Formula, Symmetry, Functional, Remark, Computed E_g [eV], expt.
Cd2Ge7O16, P-4b2, HSE, -, 4.30, -
Mo2O8Zr, C2/c, HSE, -, 4.38, -
Ca4O6Pd, R-3c, HSE, -, 3.59, -
InSnTe3, R-3, HSE, -, 0.67, -
karrooite (MgTi2O5), Cmcm, r²SCAN+U, -, 3.44, band gap 3.4 eV (pseudobrookite)
BeCdSe2, Pna21, DD-r²SCANH with spin-orbit coupling, -, 3.17, -
MgMnTe2, P-4m2, HSE, -, 3.23, -
N2O11Zr7, P1, HSE, -, 4.55, -
AsPr4Se3, I4/mmm, r²SCAN+rVV10, 4f levels left out, 0.00, -
O9P3Sc, Cc, HSE, -, 7.34, -
HfO4Sn, P2/c, HSE, -, 5.21, -
LaSe2Tl, R-3m, DD-r²SCANH with spin-orbit coupling, -, 2.57, -
AlCuSe4Sn, I-4, r²SCANh, -, 1.67, AlCuSe4Sn (tetragonal): band gap 1.9 eV
S2Sn, Fd-3m, HSE, -, 2.15, "S2Sn (P-3m1): band gap 2.21 eV (single crystal, grown by chemical vapor transport)"
O6Rh2Te, Pnnm, r²SCAN+U, -, 0.55, -
monoclinic O6WY2, -, HSE, -, 4.86, -